Simulation summary

| Compound | System | Method | Remark | Result |
|---|---|---|---|---|
| reaction Ru(Me-amd)(CO)2* → Ru(CO)2* + Me-amd* on Ru(0001) | Me-amd: N,N'-dimethylacetamidinate | harmonic transition-state theory on r2SCAN+rVV10//rev-vdW-DF2 | the same calculation in rev-vdW-DF2 missed its lab check on barriers; DFT didn't follow the whole path | log10 k_fwd (s⁻¹) at 200 °C 1.6; log10 k_fwd (s⁻¹) at 300 °C 3.9; log10 k_fwd (s⁻¹) at 400 °C 5.4; common logarithm of the rate constant of the back reaction in s⁻¹ per site, at 300 °C and unit coverages 2.2 |
| the reaction CC(C)O* → CCO* + C* on Mo(321) | - | harmonic transition-state theory on optB88-vdW//rev-vdW-DF2 | the same calculation in rev-vdW-DF2 missed its lab check on barriers | log10 k_fwd (s⁻¹) at 200 °C 3.2; log10 k_fwd (s⁻¹) at 300 °C 5.0; log10 k_fwd (s⁻¹) at 400 °C 6.3; common logarithm of the rate constant of the back reaction in s⁻¹ per site, at 300 °C and unit coverages 1.3 |
| CH₃NC(CH₃)NCH* + O* -> CH₃NC(CH₃)NC* + OH* on Rh (111) | - | harmonic transition-state theory on RPBE//rev-vdW-DF2 | - | log10 of the forward rate constant in s⁻¹ at 200 °C, per site at unit coverages -0.9; log10 of the forward rate constant in s⁻¹ at 300 °C, per site at unit coverages 1.7; log10 of the forward rate constant in s⁻¹ at 400 °C, per site at unit coverages 3.5; common logarithm of the rate constant of the back reaction in s⁻¹ per site, at 300 °C and unit coverages 0.1 |
| CHCHCHCHC* + O* -> CCHCHCHC* + OH* on Ir (211) | - | harmonic transition-state theory on RPBE//rev-vdW-DF2 | the barrier may be far too high, as the path may not begin at the reactant's lowest pose | log10 of the forward rate constant in s⁻¹ at 200 °C, per site at unit coverages -1.9; log10 of the forward rate constant in s⁻¹ at 300 °C, per site at unit coverages 0.8; log10 of the forward rate constant in s⁻¹ at 400 °C, per site at unit coverages 2.6; common logarithm of the rate constant of the back reaction in s⁻¹ per site, at 300 °C and unit coverages 2.0 |